Computed values

## beta-Sn (I41/amd), +2% biaxial strain in the (001) plane, other dimensions held
PW91 results
calculated electronic band gap: 0.00 eV
expt.: unstrained Sn (I41/amd): band gap 0 eV (a metal, no gap)

## orthorhombic FeCoNi2B2 (Fmm2), uniaxially strained by +2.4% along [010]
PBEsol results
d_max from Co to its first coordination shell: 2.678 Å
mean strain normal to the load axis: -0.709 %

## tetragonal WReO6 (P4/mmm), ε_biax = +3% in the (110) plane
PBE results
remark: doubtful
strain energy: 30.37 meV atom⁻¹

## InSe, sheet, +1% biaxial strain in its plane
LDA results
average nearest-neighbour interatomic distance: 2.634 Å
thickness d from the bottommost to the topmost atom: 3.305 Å
shortest Se–neighbor distance in the first coordination shell: 2.634 Å
d_max from Se to its first coordination shell: 2.671 Å